Simulation summary

Formula, Symmetry, Functional, Formation energy [eV/atom]
orthorhombic perovskite RhNdO3, -, DFT-r2SCAN, -2.37
FeHfF6, Immm, r2SCAN+U, -3.49
NbK2As2, "Ibam, no. 72", DFT-r2SCAN, -0.66
NbMnP2O6, "P1, no. 1", r2SCAN+U+rVV10, -2.17
Mg4BAsSe4, P4/mmm, r2SCAN+rVV10, -1.07
Si2O3F2, "P6mm, no. 183", DFT-r2SCAN, -3.13
Os3UB, "Pm-3m, no. 221", DFT-PBEsol, -0.09
MnLa2PN2, "P4/mmm, no. 123", DFT-r2SCAN, -1.37